Computed values

compound & symmetry & method & remark & bulk-to-shear modulus ratio & longitudinal wave velocity [km/s] & transverse elastic wave velocity v$_t$ [km/s] & average sound velocity [km/s] & Debye characteristic temperature [K] & lower limit of lattice thermal conductivity [W/(m·K)] \\
\hline
Sc$_2$MgPd$_4$Al & P4/mmm & r2SCAN meta-GGA & metallic, and in good metals electrons carry most of the heat & 3.20 & 4.98 & 2.34 & 2.63 & 308 & 0.83 \\
MgAs$_2$Se$_4$ & R$\bar{3}$m & r2SCAN+rVV10 & - & 1.70 & 3.82 & 2.19 & 2.43 & 256 & 0.57 \\
Hf$_4$ZrN$_4$ & I4/m & r2SCAN meta-GGA & metallic, and in good metals electrons carry most of the heat & 1.86 & 5.78 & 3.23 & 3.60 & 455 & 1.2 \\
BaCa2PtO5 & Immm & r2SCAN meta-GGA & - & 1.80 & 5.92 & 3.35 & 3.72 & 459 & 1.2 \\
VPt$_6$Sn & P4/mmm & r2SCAN meta-GGA & metallic, and in good metals electrons carry most of the heat & 3.03 & 4.34 & 2.08 & 2.34 & 279 & 0.76 \\
Au$_7$Sn & C2/m & r2SCAN meta-GGA & metallic, and in good metals electrons carry most of the heat & 10.5 & 2.96 & 0.86 & 0.98 & 111 & 0.38 \\
MnPdIrO$_6$ & P$\bar{3}$1c & r2SCAN+U & metallic, and in good metals electrons carry most of the heat & 1.82 & 4.96 & 2.79 & 3.11 & 418 & 1.2 \\
rhenium ditelluride (ReTe$_2$) & P$\bar{1}$ & r2SCAN+rVV10 & - & 1.67 & 2.89 & 1.67 & 1.85 & 186 & 0.40 \\